Calculated properties

Task: estimate the HISS result for a Ga-for-Si substitution complexed with H in an interstitial position in alpha-quartz SiO2 (total magnetization (μB): 0 for q = 0, 1 for q = -1) (remark: it has rearranged away from the named sites; one charge is never the lowest (negative U); one vibration describes it poorly; from an extrapolated curve; such values missed their lab check).
Answer: SHR in charge state -1, from the geometry of charge state 0 95